DFT results

gaseous Ga(SH), name: (sulfanyl)gallium | ωB97M-V//ωB97X-D3(BJ) (remark: not checked against measurements) | vertical ionization energy: 8.88 eV | adiabatic ionization energy: 8.88 eV | vertical electron affinity: 0.14 eV | adiabatic electron affinity: 0.23 eV | anion vertical detachment energy: 0.28 eV
gaseous Ir(EtCp)2, name: bis(ethylcyclopentadienyl)iridium | ωB97M-V//ωB97X-D3(BJ) (remark: not checked against measurements) | vertical ionization energy: 4.52 eV | adiabatic ionization energy: 3.79 eV | adiabatic electron affinity: 0.46 eV | anion vertical detachment energy: 1.40 eV
gaseous SnCp(OH), name: (cyclopentadienyl)(hydroxo)tin | ωB97M-V//ωB97X-D3(BJ) (remark: not checked against measurements) | vertical ionization energy: 8.54 eV | adiabatic ionization energy: 8.00 eV | vertical electron affinity: 0.03 eV | adiabatic electron affinity (the anion is rearranged): 0.52 eV | anion vertical detachment energy (the anion is rearranged): 1.28 eV
gaseous W(PF3)2, name: bis(trifluorophosphine)tungsten | B2GP-PLYP-D3(BJ)//ωB97X-D3(BJ) (remark: not checked against measurements) | vertical ionization energy: 7.88 eV | vertical electron affinity: 1.83 eV | adiabatic electron affinity: 2.15 eV | anion vertical detachment energy: 2.47 eV
gaseous SeH(OEt), name: ethoxohydridoselenium | B2GP-PLYP-D3(BJ)//ωB97X-D3(BJ) (remark: not checked against measurements) | vertical ionization energy: 9.05 eV | adiabatic electron affinity: 0.55 eV | anion vertical detachment energy: 2.37 eV
gaseous StBu, name: tert-butanethiyl radical | B2GP-PLYP-D3(BJ)//ωB97X-D3(BJ) (remark: not checked against measurements) | vertical ionization energy: 8.74 eV | adiabatic ionization energy (the cation is rearranged): 6.35 eV | vertical electron affinity: 1.89 eV | anion vertical detachment energy: 2.00 eV
gaseous ZnHI, name: hydridoiodozinc | CCSD(T)//ωB97X-D3(BJ) (remark: not checked against measurements) | vertical ionization energy: 9.69 eV | adiabatic ionization energy: 9.55 eV | adiabatic electron affinity: 0.45 eV
gaseous InMe(OEt), name: ethoxo(methyl)indium | PBE0-D3(BJ)//ωB97X-D3(BJ) (remark: not checked against measurements) | vertical ionization energy: 7.38 eV | adiabatic ionization energy: 6.40 eV | vertical electron affinity: 1.25 eV | adiabatic electron affinity: 1.66 eV | anion vertical detachment energy: 1.97 eV
gaseous Mo(O2CH), name: (formato)molybdenum | r2SCAN-D4//ωB97X-D3(BJ) (remark: not checked against measurements) | vertical ionization energy: 7.67 eV | adiabatic ionization energy: 6.85 eV | vertical electron affinity: 0.79 eV
gaseous MgEtCl, name: chloro(ethyl)magnesium | CCSD(T)//ωB97X-D3(BJ) (remark: not checked against measurements) | vertical ionization energy: 9.27 eV | adiabatic ionization energy: 8.55 eV | adiabatic electron affinity: 0.54 eV | anion vertical detachment energy: 1.11 eV
gaseous SiH3(OiPr), name: isopropoxysilane | CCSD(T)//ωB97X-D3(BJ) (remark: not checked against measurements) | vertical ionization energy: 10.44 eV | adiabatic ionization energy: 9.87 eV
gaseous Ta(OEt)3, name: triethoxotantalum | ωB97M-V//ωB97X-D3(BJ) (remark: not checked against measurements) | vertical ionization energy: 5.76 eV | adiabatic ionization energy: 5.63 eV
gaseous HO2, name: hydroperoxyl radical | PBE0-D3(BJ)//ωB97X-D3(BJ) (remark: not checked against measurements) | vertical ionization energy: 11.48 eV | vertical electron affinity: 0.28 eV | anion vertical detachment energy: 1.19 eV
gaseous B(NMe2)2, name: bis(dimethylamido)boron | B2GP-PLYP-D3(BJ)//ωB97X-D3(BJ) (remark: not checked against measurements) | vertical ionization energy: 6.44 eV | adiabatic ionization energy: 4.85 eV
gaseous GaO(OH), name: hydroxooxogallium | ωB97M-V//ωB97X-D3(BJ) (remark: not checked against measurements) | vertical ionization energy: 10.09 eV | adiabatic ionization energy: 9.85 eV | vertical electron affinity: 0.51 eV | adiabatic electron affinity: 1.28 eV | anion vertical detachment energy: 2.51 eV
gaseous NFBr, name: bromofluoronitrogen | ωB97M-V//ωB97X-D3(BJ) (remark: not checked against measurements) | vertical ionization energy: 10.66 eV | adiabatic ionization energy: 10.38 eV | vertical electron affinity: 1.31 eV | adiabatic electron affinity (the anion is in loosely held pieces): 1.92 eV
gaseous ZrO, name: zirconium monoxide | ωB97M-V//ωB97X-D3(BJ) (remark: not checked against measurements; a ground state's spin is unsure; spin-contaminated; not a one-electron transition, so may not be a spectrum's first strong band) | vertical ionization energy: 6.70 eV
gaseous [AlMe2Cl]2, name: chlorodimethylaluminium dimer | ωB97M-V//ωB97X-D3(BJ) | vertical ionization energy: 9.80 eV | adiabatic ionization energy: 8.89 eV
gaseous HfCl4(AsH3), name: (arsine)tetrachlorohafnium | PBE0-D3(BJ)//ωB97X-D3(BJ) (remark: not checked against measurements) | vertical ionization energy: 10.12 eV | adiabatic ionization energy: 9.42 eV | vertical electron affinity: 0.65 eV | adiabatic electron affinity: 1.09 eV | anion vertical detachment energy: 1.85 eV
gaseous SnHEt3, name: triethylhydridotin | B2GP-PLYP-D3(BJ)//ωB97X-D3(BJ) (remark: not checked against measurements) | vertical ionization energy: 8.99 eV | adiabatic ionization energy: 8.15 eV
gaseous AlF3(NHMe2), name: (dimethylamine)trifluoroaluminium | r2SCAN-D4//ωB97X-D3(BJ) (remark: not checked against measurements) | vertical ionization energy: 11.46 eV | adiabatic ionization energy (the cation is in loosely held pieces): 9.48 eV
gaseous InClBr2, name: dibromochloroindium | CCSD(T)//ωB97X-D3(BJ) (remark: not checked against measurements) | vertical ionization energy: 11.01 eV | adiabatic ionization energy: 10.41 eV | vertical electron affinity: 1.20 eV | adiabatic electron affinity: 2.42 eV | anion vertical detachment energy: 3.38 eV
gaseous C6F5, name: pentafluorophenyl radical | PBE0-D3(BJ)//ωB97X-D3(BJ) (remark: not checked against measurements) | vertical ionization energy: 9.91 eV | vertical electron affinity: 2.69 eV | anion vertical detachment energy: 3.39 eV
gaseous Sn(OH)3, name: trihydroxotin | CCSD(T)//ωB97X-D3(BJ) (remark: not checked against measurements) | vertical ionization energy: 9.00 eV | adiabatic ionization energy: 8.02 eV | vertical electron affinity: 2.29 eV | adiabatic electron affinity: 3.05 eV | anion vertical detachment energy: 3.68 eV